Simulation summary

Compound	Symmetry	Method	Enthalpy of mixing ΔH_mix from the I4/mmm end members Ba2TeH2 and Ba2SeH2 [meV atom⁻¹]
Ba4TeSeH4	Cmmm	PBE0	10.61